Computed values

r²SCAN predicts that Ti$_2$Nb$_2$GaC$_3$ (P6$_3$/mmc) has a L* (CIELAB colour) of 81, an a* value of -4, a b* of 12 and a C* value in CIELAB color space of 13.
r²SCAN predicts that Ba$_4$Zn$_6$F$_{19}$ (I23) has a L* (CIELAB colour) of 14, an a* value of -4, a b* of -8 and a C* value in CIELAB color space of 9.
r²SCAN gives Pd$_8$Ga$_2$Al (C2/m) a L* (CIELAB colour) of 80, an a* value of 0.00, a b* of 4 and a C* value in CIELAB color space of 4.
r²SCAN predicts that Cr$_2$FeNi (Pmmm) has a L* (CIELAB colour) of 83, an a* value of -2, a b* of 3 and a C* value in CIELAB color space of 4.